Q: What does PBEsol give for BaSrBi$_{3}$Sb$_{3}$ (space group P$\bar{4}$m2, No. 115) (remark: doubtful: the cell and its end members may not have kept one structure)?
A: The energy of mixing from BaSrBi6 and BaSrSb6 in the P4/mmm structure is -0.074 meV/atom.

Q: What does r2SCAN give for BaSrBiSb$_{5}$ (space group P4/mmm, No. 123) (remark: doubtful: it includes the strain energy of another functional's geometry)?
A: The energy of mixing from BaSrBi6 and BaSrSb6 in the P4/mmm structure is -2.986 meV/atom.